{"formula": "•N≡Ga3 center near the interface of HfO2 on GaN(0001)", "case": "1.3 Å deep in GaN, interface 2, N-face (000-1) GaN/HfO2", "xc": "hybrid DFT (HSE06)", "remark": "one site in one model; this method failed its lab check on Si and SiC", "Fermi level position above the GaN VBM where the stable charge state changes between 0 and -1 [eV]": 1.14}
{"formula": "an N vacancy near the interface of Al2SiO5 on GaN(0001)", "case": "1.5 Å into the GaN from interface 1, the Ga face, (0001), of GaN against Al2SiO5, at a site bonded to 4 Ga", "xc": "TASK", "remark": "one site in one model; the defect moves or rebonds away from this site; the same calculation in HSE06 missed its lab check", "Fermi level position above the GaN VBM where the stable charge state changes between +1 and -1 [eV]": 2.58}
{"formula": "Ga vacancy decorated with 2 H atoms near the Al2O3/GaN(0001) interface", "case": "0.8 Å deep in GaN, interface 1, Ga-face (0001) GaN/Al2O3", "xc": "hybrid DFT (HSE06)", "remark": "one site in one model; a metastable level; a broken-symmetry spin state; this method missed its lab check", "Fermi level position above the GaN VBM where the stable charge state changes between +1 and 0 [eV]": 0.30}
{"formula": "near-interfacial nitrogen vacancy in the Si3N4/GaN(1-100) system", "case": "depth in GaN = 0.5 Å relative to interface 2, first-shell neighbours 3×Ga, 1×Si", "xc": "DFT (r2SCAN)", "remark": "one site in one model; one charge is only metastable; the same calculation in HSE06 missed its lab check", "Fermi level position above the GaN VBM where the stable charge state changes between -1 and -2 [eV]": 3.51, "Fermi level position above the GaN VBM where the stable charge state changes between -1 and -3 [eV]": 3.49, "Fermi level position above the GaN VBM where the stable charge state changes between -2 and -3 [eV]": 3.46}
{"formula": "missing nitrogen atom near the interface of Al0.5Ga0.5N coherently grown on GaN(0001)", "case": "distance 1.5 Å into the Al0.5Ga0.5N from interface 2, N-face GaN(000-1) against Al0.5Ga0.5N, site coordinated by 2 Al + 2 Ga", "xc": "hybrid DFT (HSE06)", "remark": "one site in one model; this method missed its lab check", "Fermi level position above the GaN VBM where the stable charge state changes between +3 and +1 [eV]": 0.44, "depth of the (+3/+1) level below the GaN conduction band minimum [eV]": 2.78, "Fermi level position above the Al0.5Ga0.5N VBM where the stable charge state changes between +3 and +1 [eV]": 0.81, "depth of the (+3/+1) level below the Al0.5Ga0.5N conduction band minimum [eV]": 3.34, "Fermi level position above the GaN VBM where the stable charge state changes between +1 and 0 [eV]": 3.19, "depth of the (+1/0) level below the GaN conduction band minimum [eV]": 0.02}
{"formula": "an N vacancy with added F near the interface of SiO2 on the polar faces of GaN", "case": "1.3 Å into the GaN from interface 1, the Ga face, (0001), of GaN against SiO2", "xc": "hybrid DFT (HSE06)", "remark": "one site in one model; a metastable level; this method missed its lab check", "Fermi level position above the GaN VBM where the stable charge state changes between +2 and +1 [eV]": 2.19}
{"formula": "gallium vacancy near the heterointerface of pseudomorphic Al0.25Ga0.75N grown on GaN(0001)", "case": "6.1-Å depth in Al0.25Ga0.75N relative to interface 2, where Al0.25Ga0.75N meets the (000-1) N-face of GaN, 4 bonds to N", "xc": "DFT (r2SCAN)", "remark": "one site in one model; one charge is only metastable; a broken-symmetry spin state; the same calculation in HSE06 missed its lab check", "Fermi level position above the GaN VBM where the stable charge state changes between +1 and 0 [eV]": -0.07}